Calculated properties

bare monoclinic HfO2(-111), ordered monolayer of the thiol C12H10S (R-SH → RS* + H*, R = biphenyl-4-yl, H* on a surface anion), 2.29 molecules per nm², 1 per cell | rev-vdW-DF2 (remark: this kind of calculation missed its lab check; such changes were mostly too negative) | work function change upon coating (vacuum level shift, no band bending): -0.67 eV
single Mo atom on freestanding h-BN monolayer with a 21.8° tilt grain boundary of pentagon-heptagon (5-7) pairs containing B-B bonds, adsorbed from below | r²SCAN+rVV10 (remark: this method missed its lab check) | height above the mid-plane of the sheet: -2.43 angstrom
CF$_{2}$ adsorbed on single-layer WS$_{2}$ without a substrate, undissociated, 0.72 molecules/nm² | r²SCAN+rVV10 | net Bader charge of the adsorbate: -0.02 e | vacuum energy level shift on adsorption: -0.06 eV
Si(100)-(2×1) surface with one OH and one H per dimer and all OH groups aligned on one side of the row, Mo(CO)6 adsorbed, surface cell area 1.18 nm² | optB88-vdW//r²SCAN+rVV10 (remark: not checked against measurements) | energy of molecular adsorption, with negative values meaning bound: -0.61 eV
elementary step CH$_{2}$CHCHC* + * → CHCHCHC* + H* on Mo$_{3}$Si(110) with Si termination | r²SCAN+rVV10//rev-vdW-DF2 (remark: not checked against measurements) | reaction energy with each species adsorbed separately: 0.22 eV
the gas-phase reaction Y(NiPr2)3 → Y(NiPr2)2 + NiPr2 | ωB97M(2)//PBE0-D3(BJ) (remark: not checked against measurements) | bond dissociation enthalpy, ΔH_298: 373.7 kJ/mol
GaCl(OSiH$_{3}$)⁻ formation by electron attachment to gas-phase GaCl$_{2}$(OSiH$_{3}$) with loss of a neutral chlorine atom | PBE0-D3(BJ)//ωB97X-D3(BJ) (remark: not checked against measurements) | thermochemical threshold at 0 K: 1.21 eV
gas-phase silyl group transfer between WF$_{6}$ and Si$_{2}$Cl$_{6}$ producing W(SiCl$_{3}$)F$_{5}$ and SiCl$_{3}$F | PBE0-D3(BJ)//ωB97X-D3(BJ) (remark: not checked against measurements) | reaction enthalpy ΔH$_{r}$ (298 K): 34.9 kJ/mol
Fe–Pd pair (neutral atoms, isolated), most stable electronic state found, E = 0 for the dissociated atoms | scalar-relativistic Hartree-Fock (remark: not checked against measurements) | interaction potential at an internuclear distance of 0.3 Å: 7720.7 eV | interaction potential at an internuclear distance of 0.35 Å: 5187.9 eV | interaction potential at an internuclear distance of 0.4 Å: 3605.5 eV | interaction potential at an internuclear distance of 0.45 Å: 2581.8 eV | interaction potential at an internuclear distance of 0.5 Å: 1901.6 eV | interaction potential at an internuclear distance of 0.6 Å: 1021.0 eV
non-crystalline In–Ga–Zn oxide with [In]:[Ga]:[Zn] = 10:1:1, O atom (bonded to 4 In; to 3 In without the defect; 2.72 Å from the defect) at an O vacancy holding two H (charge +2; as one H on metal and a hydroxyl; the missing O was bonded to 3 In and 1 Zn; nearest metals In at 1.9 Å, In at 2.3 Å, Zn at 2.6 Å, In at 2.8 Å and In at 3.4 Å) | LAK on r²SCAN geometries (remark: such values missed their lab check; a learned potential made the glass) | ¹⁷O quadrupolar coupling constant C_Q: -2.26 MHz
Na–Ni pair (neutral atoms, isolated), most stable electronic state found, E = 0 for the dissociated atoms | scalar-relativistic LDA (remark: not checked against measurements) | interaction potential at an internuclear distance of 1 Å: 44.58 eV | interaction potential at an internuclear distance of 1.1 Å: 26.27 eV | interaction potential at an internuclear distance of 1.2 Å: 15.45 eV | interaction potential at an internuclear distance of 1.3 Å: 9.065 eV | interaction potential at an internuclear distance of 1.4 Å: 5.253 eV | interaction potential at an internuclear distance of 1.5 Å: 2.931 eV
vacant O site in low-density amorphous InGaZnO$_{4}$ (mass density 4.75 g/cm³), N = 168 atoms, sample 3 | DFT-HSE06 (remark: a learned potential made the glass; not checked against measurements) | macroscopic migration barrier, highest saddle on the easiest long-range path minus deepest-site energy, q = +2: 1.65 eV
gas-phase reaction SiCl(OH)3 → SiCl(OH)2 + OH | a collision-limit estimate on CCSD(T)//PBE0-D3(BJ) (remark: not checked against measurements) | log10(k∞,max/s⁻¹) at 200 °C: -43.8 | log10(k∞,max/s⁻¹) at 300 °C: -32.9 | log10(k∞,max/s⁻¹) at 400 °C: -25.3
tetragonal (P42/nmc) Hf0.5Zr0.5O2 with Ge on 6.25% of the cation sites, clamped to the polar phase's (111) plane at -1% biaxial strain, in its own lowest orientation, one quasi-random Hf15Zr15Ge2O64 cell | DFT-PBEsol (remark: not checked against measurements; the tetragonal cell is distorted, and is tetragonal only on average) | mean optical dielectric constant: 5.24
gas-phase reaction InMe2(O2CH) → InHMe2 + CO2 | CCSD(T)//PBE0-D3(BJ) (remark: not checked against measurements) | ΔrH(298 K): 115.7 kJ/mol
Al(CH$_{3}$CH(CH$_{2}$)CH$_{3}$)F* → AlF* + CH$_{3}$CH(CH$_{2}$)CH$_{3}$* on the Al/Rh-terminated RhAl(110) surface | rev-vdW-DF2 (remark: this method puts whole depositions too far uphill) | reaction energy with each species adsorbed separately: 0.12 eV
Pd3Pb2Se2 (space group R-3m), r2SCAN structure | DFT-r2SCAN | Sharvin conductance per unit area through the (0001) plane: 0.198 ×10¹⁵ S/m² | Sharvin conductance per unit area through the (10$\bar{1}$0) plane: 0.173 ×10¹⁵ S/m² | Sharvin conductance per unit area through the (11$\bar{2}$0) plane: 0.170 ×10¹⁵ S/m² | Sharvin conductance per unit area through the (10$\bar{1}$1) plane: 0.178 ×10¹⁵ S/m²
pristine ruthenium (0001) substrate, C atom (bonded to 3 H and C; one of 2 alike) of intact adsorbed acetone, 0.99 nm⁻² coverage | r²SCAN on r²SCAN+rVV10 geometries | Bader effective charge of carbon in the ground state: 0.03 e | atoms-in-molecules (AIM) charge on C with the core vacancy present and its charge counted: -1.12 e | screening electrons gained by the adsorbate with the core hole (Bader count, which overstates charge transfer): 0.54
wurtzite Al0.75Sc0.25N with Si on 18.8% of the cation sites and compensating vacancies on 6.25% of the cation sites, stress-free, one quasi-random Al24Sc12Si9N48 cell | DFT-r2SCAN (remark: the same calculation in r2SCAN+rVV10 missed its lab check) | thickness coupling coefficient kt²: 19.0 %
beta-Si$_{3}$N$_{4}$, (V$_{\mathrm{N}}$ + V$_{\mathrm{Si}}$) complex, N site type: 3 × Si at mean 1.74 Å, spin polarization 1 μB at q = 0 and 0 μB at q = -1, metastable minimum used for q = 0 | DD-r²SCAN (remark: from an extrapolated curve; such barriers missed their lab check, and real ones can be far lower) | classical hole capture barrier at charge -1 from the configuration coordinate diagram: 0.28 eV
gas-phase reaction SiCl(NH2)3 → Si(NH2)3 + Cl | PBE0-D3(BJ) | Si-Cl bond distance to the departing ligand in the reactant complex: 2.075 angstrom | total bond order to the leaving ligand (Wiberg-Mayer analysis): 0.81 | relaxed force constant of the breaking bond: 248 N/m | Σq_Bader over the atoms of the leaving ligand, reactant state: -0.80 e | vertical bond dissociation energy, electronic energy only: 500 kJ/mol
α-GaN, (As$_{\mathrm{N}}$ + As$_{\mathrm{N}}$) complex, minimum-energy configuration at every charge state | DFT-HSE06 (remark: not checked against measurements) | (+2/+1) charge transition level above the VBM at -1.5% hydrostatic volume change: 1.190 eV | (+2/+1) charge transition level above the VBM at +1.5% hydrostatic volume change: 1.150 eV | CTL (+2/+1) referenced to the valence band edge, -2% in-plane biaxial strain on (001): 1.277 eV | CTL (+2/+1) referenced to the valence band edge, +2% in-plane biaxial strain on (001): 0.952 eV | thermodynamic transition level (+2/+1) relative to the valence band maximum, uniaxial stress along [100] giving -1% strain, energetically preferred orientation: 1.228 eV | thermodynamic transition level (+2/+1) relative to the valence band maximum, uniaxial stress along [100] giving +1% strain, energetically preferred orientation: 1.156 eV
amorphous Si2N2O with 1.7 NH2, 3.4 OH and 3.4 NH per nm², reaction O-H* + PH2(tBu) → O-PH(tBu)* + H2 (PH2(tBu) = (tert-butyl)phosphine), 1.18 nm² cell, gas at 10 Pa | transition-state theory on HSE06-D3(BJ)//r²SCAN+rVV10 (remark: r2SCAN+rVV10 missed its lab check on sticking probabilities; its edge-sharing tetrahedra may be unusually reactive; one patch of a glass that a learned potential made; the slab has a lower form; with estimated vibrations) | log10 of net reaction events per site per second at 150 °C, disregarding competing reactions: -24.1 | log10 of net reaction events per site per second at 250 °C, disregarding competing reactions: -19.6 | log10 of net reaction events per site per second at 350 °C, disregarding competing reactions: -16.5 | log10 of net reaction events per site per second at 450 °C, disregarding competing reactions: -14.3
S–I pair (neutral atoms, isolated), most stable electronic state found, E = 0 for the dissociated atoms | scalar-relativistic Hartree-Fock (remark: not checked against measurements) | interaction potential at an internuclear distance of 1.2 Å: 74.80 eV | interaction potential at an internuclear distance of 1.3 Å: 50.48 eV | interaction potential at an internuclear distance of 1.4 Å: 33.27 eV | interaction potential at an internuclear distance of 1.5 Å: 21.34 eV | interaction potential at an internuclear distance of 1.6 Å: 13.23 eV | interaction potential at an internuclear distance of 1.8 Å: 4.294 eV
gaseous MoO2(OH)⁻, singlet, anion of: hydroxodioxomolybdenum | r²SCAN-D4//ωB97X-D3(BJ) | electronic energy of the triplet state with respect to the singlet state: 0.14 eV
zinc-blende SiC, Au$_{\mathrm{i}}$ | DFT-r2SCAN | gold Bader net charge at a total defect charge of +1: -0.20 e
gas-phase reaction Be(NEtMe)2 → Be(NEtMe) + NEtMe | r²SCAN-D4//PBE0-D3(BJ) (remark: not checked against measurements) | bond dissociation enthalpy, ΔH_298: 396.9 kJ/mol
SiMe3(NHSiMe3) adsorbed on α-cristobalite SiO2(101) with 4.9 Si-CH3 per nm², undissociated, 0.61 molecules/nm² | r²SCAN+rVV10 | adsorption-induced deformation energy of the surface: 0.04 eV | adsorbate distortion energy: 0.06 eV | adsorbate-surface interaction energy E$_{int}$ at the adsorbed geometry: -0.57 eV | ΔE$_{c}$,nl on adsorption (nonlocal dispersion term): -0.43 eV
rutile MgF$_{2}$ (space group P4$_{2}$/mnm), Si$_{\mathrm{i}}$ | G0W0 from r²SCAN + r²SCAN relaxation energies (remark: a lower state may be missing; a charge may not be stable; an unsure finite-size correction; the host's gap may be too narrow; not converged with the cell's size; not checked against measurements) | (2-/3-) defect level above the top of the valence band: 11.56 eV
gaseous TaH, name: tantalum monohydride | ωB97M-V//ωB97X-D3(BJ) (remark: not checked against measurements) | vertical detachment energy of the anion: 0.77 eV
Co(acac)2 + AlH$_{3}$ → CoH(acac) + AlH$_{2}$(acac) ligand-transfer reaction in the gas phase, acac: acetylacetonate | ωB97M-V on a saddle from the learned potential OrbMol-v2 (remark: not checked against measurements; DFT didn't confirm this saddle) | transition-state electronic energy relative to the separated reactants (quartet path, step 1 of 2): -96.7 kJ/mol
otherwise hydrogen-covered Si$_{0.5}$Ge$_{0.5}$(001)-(2×1) surface, reaction SiHCl3(g) → SiHCl2* + Cl* (dissociative adsorption) at the two atoms of one dimer (bare Si and bare Si), 2.46 nm² supercell | transition-state theory on ωB97M-V//r²SCAN+rVV10 (remark: r2SCAN+rVV10 missed its lab check on barriers; one random arrangement of the alloy) | lg(r/s⁻¹) per free surface site, gas → TS, 1 Torr, 400 °C: 2.5 | lg(r/s⁻¹) per free surface site, gas → TS, 1 Torr, 600 °C: 2.3 | lg(r/s⁻¹) per free surface site, gas → TS, 1 Torr, 800 °C: 2.2 | lg(r/s⁻¹) per free surface site, gas → TS, 1 Torr, 1000 °C: 2.1 | log₁₀ of the first-order rate constant for reaction from the adsorbed state, in s⁻¹, at 400 °C: 9.9 | log₁₀ of the first-order rate constant for reaction from the adsorbed state, in s⁻¹, at 600 °C: 10.3